Calculated properties

tetragonal CsGa2F7 (space group P4/mmm, tetragonal) / DFT-r2SCAN (remark: without LO-TO splitting) / maximum zone-center phonon frequency (no LO-TO splitting): 627 cm-1
cubic Li2PtGa (space group F-43m, cubic) / DFT-PBEsol / phonon-limited resistivity along the most conductive direction at 300 K: 8.46 micro-ohm cm / electrical resistivity anisotropy ratio (max/min): 1.00 / square-wire resistivity ρ (w = 8 nm, T = 300 K): 21.0 micro-ohm cm
hexagonal WBeB (space group P6_3/mmc, hexagonal) / DFT-r2SCAN / calculated energy band gap: 0.00 eV
hexagonal ZrBeP (space group P6_3/mmc, hexagonal) / DFT-r2SCAN / mass density: 5.30 g/cc / energy relative to competing phases: 168 meV/atom / cohesive energy (E_coh): 5.18 eV/atom / density of states at the Fermi level: 0.48 per eV per atom
hexagonal Ti3C2N (space group P6_3/mmc, hexagonal) / isotropic Eliashberg theory in PBEsol / superconducting T_c within the isotropic approximation to Eliashberg theory: 0.6 K
CaTi2S4 (space group P-1) / DFT-r2SCAN / formation energy per atom: -1.82 eV/atom
trigonal Ba3Pt2Zn2As4 (space group P-3m1, trigonal) / r2SCAN+rVV10, for the best-conducting or the mean polarisation / E_pl of the lowest plasmon mode (best-conducting or average polarization): 11.92 eV
P2-NaCoO2 / r2SCAN+U / mean free path at which the normalized cumulative κ_ph reaches 0.5 at 300 K in r²SCAN+U BTE calculations: 43.1 nm / average κ_L at 300 K without isotope scattering (r2SCAN+U, phonon BTE): 39.51 W/mK
scheelite-type CeGeO4 / r2SCAN+rVV10 / formation energy per atom: -2.80 eV/atom
tetragonal Y2Sc4TlPbC2 (space group I4/mmm, tetragonal) / r2SCAN with the coupling to phonons / electronic specific heat coefficient γ calculated with r2SCAN: 10.52 mJ/(mol K²)
hexagonal SrIn3 (space group P6_3/mmc, hexagonal) / DFT-r2SCAN / solar absorptance α_s (flat surface): 29 % / quasi-static Q_LSPR (−ε_1/ε_2) at 633 nm: 0.92 / reflectivity R(λ = 633 nm): 73 % / luminous transmittance in daylight (10 nm film): 25 % / reflectance difference between polarizations at 633 nm: 16 points / ω_p,mid/ω_p,max (principal values): 0.74
orthorhombic NaHg (space group Cmmm, orthorhombic), wavelength: 800, thickness: 10 / PBEsol, for the best-conducting or the mean polarisation / E_pl of the lowest plasmon mode (best-conducting or average polarization): 1.84 eV
SrSiF6 (space group R-3m) / PBEsol, fully quasi-harmonic / PBEsol orientation-averaged coefficient of linear thermal expansion α at 300 K in the full quasiharmonic approximation: 37.0 ×10⁻⁶ K⁻¹
trigonal CsRh(SeO4)2 (space group P-3, trigonal) / r2SCAN+rVV10 / net spin moment: 0.00 μB per atom
monoclinic CsGeICl2 (space group Cm, monoclinic) / r2SCAN+rVV10 / formation energy per atom: -1.36 eV/atom
wolframite-type MgMoO4 (space group P2/c, monoclinic) / r2SCAN+rVV10 / formation energy per atom: -2.53 eV/atom [expt.: MgMoO4 (C2/m): formation enthalpy -329.9 kcal/mol, or -2.384 eV/atom (298 K)]
rhombohedral LiMg2O2 (space group R-3m, rhombohedral) / r2SCAN+rVV10 / mean atomic volume: 11.4 Å3/atom
tetragonal InSn2Br5 (space group I4/mcm, tetragonal) / r2SCAN+rVV10 with independent particles and HSE06's gap, at long wavelengths / Δn(ω→0) in the IPA: 0.084 / independent-particle refractive index in the long-wavelength limit: 2.45
tetragonal ordered Ba0.5Sr0.5NbO3 (space group P4/mmm, tetragonal) / DFT-r2SCAN / minimum plasma frequency over polarization directions: 4.73 eV / solar absorptance α_s (flat surface): 36 % / quasi-static Q_LSPR (−ε_1/ε_2) at 633 nm: 4.29 / reflectivity R(λ = 633 nm): 80 % / luminous transmittance in daylight (10 nm film): 97 % / reflectance difference between polarizations at 633 nm: 2 points
orthorhombic TlVO2(TeO3) (space group Pna2_1, orthorhombic) / DFT-r2SCAN / mass density: 6.18 g/cc / energy relative to competing phases: -11 meV/atom / cohesive energy (E_coh): 4.63 eV/atom [expt.: density 6.103 g/cm³ (single crystal, calculated from X-ray cell, X-ray diffraction)]
Cs2SnGeCl6 (space group R3m) / r2SCAN+rVV10 / formation energy per atom: -1.65 eV/atom
monoclinic Li2NiCoO4 (space group P2/m, monoclinic) / r2SCAN+U, harmonic / lowest optical phonon frequency at Γ from r2SCAN+U (negative if imaginary): 211 cm-1 / highest zone-centre mode frequency from r²SCAN+U, neglecting LO–TO splitting: 607 cm-1 / min ω_ph(q) over cell-doubling q (r2SCAN+U, < 0 if imaginary): -112 cm-1 / frequency of the most unstable phonon mode from r²SCAN+U (negative, or 0 if all modes are stable): -112 cm-1 / upper limit of the r²SCAN+U phonon spectrum: 659 cm-1
tetragonal BaHfN2 (space group P4/nmm, tetragonal) / DFT-PBE / average electron effective mass: 0.31 m_0
cubic Ra2MgF6 (space group Fm-3m, cubic) / DFT-HSE06 / high-frequency dielectric constant: 2.35 / lowest optical phonon frequency at Γ: -49 cm-1 / highest Γ-point phonon frequency including LO–TO splitting: 535 cm-1
tetragonal Ba4Sb4I3 (space group I4/mmm, tetragonal) / r2SCAN, for the best-conducting or the mean polarisation / E_pl of the lowest plasmon mode (best-conducting or average polarization): 11.80 eV
SnSiO4 (space group Cmmm) / DFT-HSE06 / mean atomic volume: 9.8 Å3/atom
hexagonal CsLaO2 (space group P6_3/mmc, hexagonal) / DD-r2SCANH with spin-orbit coupling / lowest direct band-to-band transition energy minus band gap in DD-r2SCANH: 0.00 eV
monoclinic RaBaZnN2 (space group C2/m, monoclinic) / r2SCAN+rVV10 / net spin moment: 0.00 μB per atom
tetragonal MgAgCd (space group I4mm, tetragonal) / DFT-PBEsol / formation energy per atom: -0.17 eV/atom
AgNOF6 (space group R3) / r2SCAN+D4 / mean atomic volume: 12.9 Å3/atom
CaN2 (space group I4/mmm) / r2SCAN+rVV10 / mass density: 3.02 g/cc
monoclinic ScRh3O6 (space group C2/m, monoclinic) / DFT-r2SCAN / mass density: 6.54 g/cc / cohesive energy (E_coh): 5.29 eV/atom